Calculated properties

With vdW-DF-cx, we obtain for Pb2SeTe (P4/nmm) a volume of 31.2 Å³/atom.

With r2SCAN meta-GGA, we obtain for Pb substituting for Zr in LaZrN2 (R-3m) (1 in 7) a substitution energy of 6.00 eV.